{"formula": "In₃₁CrO₃₂", "sg": "I4mm", "xc": "DFT-r2SCAN", "elastic shear modulus [GPa]": 28, "Young's modulus (Y) [GPa]": 77}